First-principles data

DFT-LDA run on NbMo5 (space group Cmmm) finished: density of states within about 0.2 eV of the Fermi level = 0.527 states/eV per atom
DFT (PBEsol) run on MnPd2Li (110) surface (space group #225), film thickness 6.4 Å finished: calculated band gap = 0.00 eV
r2SCAN meta-GGA run on lead zirconate titanate 50/50 (Pb2ZrTiO6) (space group #107) finished: volume = 13.5 Å³ per atom
r2SCAN meta-GGA run on Au2CuSn3 (space group P-3m1), (10-10) surface, 3.7 Å film finished: work function = 4.50 eV
DFT (PBEsol) run on B1 lead monoselenide (001) surface, film thickness 12.2 Å finished: mean distance to the nearest neighbour = 2.867 Å, distance between the film's outermost nuclei = 9.052 Å, shortest distance between two atoms = 2.853 Å
DFT (PBE) run on Sr2Cl2BrI (11-20) surface (space group #160), film thickness 9.6 Å finished: mean distance to the nearest neighbour = 2.952 Å, distance between the film's outermost nuclei = 9.264 Å, shortest distance between two atoms = 2.743 Å
MS2 run on TaNbN (space group #8), neutral nitrogen vacancy defect (VN) (site 2 of 2), periodic cell with 27 atoms finished: density of states within about 0.4 eV of the Fermi level = 0.456 states/eV per atom
r2SCAN meta-GGA run on rhombohedral chromic chloride, free-standing 2D crystal, 2-layer finished: ionization potential = 7.35 eV
HSE06@PBE run on CdHgBr4 (space group #12), free-standing 2D crystal, 2-layer finished: electron affinity = 4.61 eV
PBE+D3(BJ) run on Ga6AsP4N (space group #1) (remark: doubtful: it includes the strain energy of another functional's geometry) finished: energy of mixing from Ga3P2N and Ga3AsP2 in the Cc structure = 33.39 meV/atom
PBE+D3 run on tsumoite (bismuth monotelluride), antimony substitutional on bismuth (SbBi) (site 3 of 3), 1 in every 18 substituted finished: calculated gap between filled and empty levels = 0.076 eV
PET-OMAD-S (machine-learned potential) run on In3As2Sb (space group #6), tellurium substitutional on antimony (TeSb) (site 1 of 2), 1 in every 4 substituted finished: substitution energy = -0.44 eV
DFT (PBE) run on Ni3Cu3Al2 (11-20) surface (space group #166), film thickness 4.1 Å finished: surface energy = 1.63 J/m²
r2SCAN meta-GGA run on MgHg2STe2 (space group P3m1), V substituting for Mg, 1 in 4 (remark: doubtful: the moment doesn't fit the electron count, so bands are partly filled on this k-mesh) finished: net spin moment of the cell = 2.779 μB, largest spin moment on one atom = 2.321 μB
DFT-LDA run on PtNiGe2 (space group #31) finished: lattice constant a = 3.566 Å, lattice constant b = 5.461 Å, lattice constant c = 5.912 Å, density = 11.51 g/cm³, mean distance to the nearest neighbour = 2.395 Å, shortest distance between two atoms = 2.386 Å
r2SCAN meta-GGA run on GeSiO4 (110) surface (space group #20), film thickness 10.0 Å finished: mean distance to the nearest neighbour = 1.650 Å, distance between the film's outermost nuclei = 6.604 Å, shortest distance between two atoms = 1.610 Å
DFT (PBEsol) run on zinc blende aluminium arsenide (110) surface, film thickness 8.0 Å finished: surface energy = 0.80 J/m²
r2SCAN meta-GGA run on zinc blende aluminum monophosphide (space group #216) finished: volume = 20.6 Å³ per atom
r2SCAN meta-GGA run on PtPdSi2 (space group #11), -3% biaxial strain in the (010) plane, indexed on the ordered cell finished: density of states within about 0.4 eV of the Fermi level = 0.209 states/eV per atom
r2SCAN meta-GGA run on anhydrite (anhydrous calcium sulfate), (100) facet, film thickness 7.0 Å finished: surface energy = 0.34 J/m²
LAK run on InGaSeTe (space group #160), lead substitutional on gallium (PbGa), 14.3% Pb substitution finished: calculated widest gap near the Fermi level = 0.719 eV, calculated gap between filled and empty levels = 0.000 eV
PBEsol0 run on Cd2Hg2S3Se (space group Pmm2) finished: calculated band gap = 1.29 eV
rev-vdW-DF2 run on InAlBAs3 (space group P3m1) finished: density of states within about 0.4 eV of the Fermi level = 0.075 states/eV per atom
rSCAN run on AlSb (space group F-43m), (110) surface, 15.4 Å film finished: electron affinity = 4.30 eV [expt.: electron affinity = 3.6 eV (single crystal, (110) face, 300 K)]
DFT (PBEsol) run on Y4Ti3SnO14 (space group #166) finished: calculated band gap = 3.00 eV
DFT (PBE) run on Ga2Al2As3Sb (11-20) surface (space group #160), film thickness 6.2 Å finished: surface energy = 0.58 J/m²
SCAN run on InGaSe2 (space group #186), free-standing 2D crystal, 3-layer (remark: doubtful) finished: ionization potential = 5.30 eV
DFT (PBE) run on Co2Cu (space group #10) finished: shortest distance between two atoms = 2.469 Å
PET-OMat-S+D3(BJ) (machine-learned potential) run on AlOF (space group Pmmn), sheet, 3 layers finished: cleavage energy = 0.38 J/m²
r2SCAN meta-GGA run on Al5P2As2Sb (space group Imm2), neutral P vacancy (site 2 of 2), 30-atom cell, from the pure elements finished: formation energy = 4.74 eV
PET-OMAD-S (machine-learned potential) run on Hf2ScN3 (space group Immm) finished: formation energy = -2.06 eV per atom
optB88-vdW run on PtSSe (space group #11), free-standing 2D crystal, 2-layer finished: cleavage energy = 0.44 J/m²